Simulation summary

| formula | case | functional | calculated widest gap in the density of states around EF [eV] | calculated E_LUMO − E_HOMO [eV] |
|---|---|---|---|---|
| Hf₂TiS₅Se | two-dimensional crystal | HSEsol | 1.358 | 1.358 |